formula	symmetry	theory	K0 [GPa]	experimental value
Bi2InSbTe6	Cm	PET-OMat-S+D3(BJ) (machine-learned potential)	35	-
ZnGe₂SiTe₂	R3m	LDA	44	-
Ga₄InAs₅	Imm2	SevenNet-l3i5 (machine-learned potential)	57	-
Sn₄Cu	Ccce	WC	61	-
BiSc₂O₄Br	P4/mmm	MACE-MPA-0 (machine-learned potential)	83	-
PtSnSSe₃	Pm	MACE-MPA-0+D3(BJ) (machine-learned potential)	43	-
In₂SbAs	P-4m2	GGA-PBEsol	49	-
Eu3Ni4In4	I-43m	PET-OMat-S (machine-learned potential)	64	-
Ga₃InSe₄	Cm	SevenNet-0+D3(BJ) (machine-learned potential)	31	-
YScF6	Fm-3m	PET-MAD-S 1.6 (machine-learned potential)	86	-
Bi4O4IBr3	Pm	GGA-PBEsol	35	-
ZnMgSe₂	P3m1	GGA-PBEsol	55	-
Hf₃C₂N	C2/m	PET-MAD-S 1.6 (machine-learned potential)	223	-
HfZrN2	P4/mmm	GGA-PBEsol	280	-
In2BrI	C2/m	PET-OMat-S (machine-learned potential)	11	-
Ta₂AsP	Imm2	LDA	213	-
Al₃GaAs₂P₂	Pm	GGA-PBEsol	78	-
WTiC	P3m1	GGA-PBE	241	-
Zr₆CN₅	C2/m	PET-MAD-S 1.6 (machine-learned potential)	212	-
AlIn₂PAs₂	Imm2	GGA-PBEsol	65	-
MgLi₃	Fm-3m	LDA	21	-
PbSi₂Ge₃	I-4m2	GGA-PBE	56	-
NaLiH2	P4/mmm	PBEsol+D3(BJ)	32	-
In4Al4AsP3Bi4	Imm2	PET-OMat-S (machine-learned potential)	45	-
Nb₃TaN₄	Pmm2	PET-OMAD-S (machine-learned potential)	300	-
YHfNi4	F-43m	SevenNet-0 (machine-learned potential)	154	-
Ca₄TeSe₃	Pm-3m	LDA	53	-
In₅P₃As₂	R3m	GGA-PBEsol	61	-
cubic aluminium phosphide	-	LDA	89	bulk modulus = 95 GPa
Pt₃Co₂Fe	P4/mmm	EAM (force field)	227	-
NbTaSc₂O₈	P2	SevenNet-l3i5 (machine-learned potential)	169	-
NbTaLiNaO₆	R3	GGA-PBE	89	-